First-principles data

compound; theory; D(E) averaged from about 0.4 eV below to about 0.4 eV above EF [states/eV per atom]
vaesite (NiS2); r2SCAN; 0.717